a free-standing (100) film of 8 cation layers cut from antipolar orthorhombic (Pbca) ZrO2, indexed on a 10.1 × 5.3 × 5.1 Å cell, bare | r²SCAN+rVV10 (remark: not checked against measurements; the k-mesh can miss a band edge) | ionisation energy (mean of both faces): 7.39 eV | electron affinity (mean of both faces): 3.33 eV | calculated band gap (counting any surface states): 4.06 eV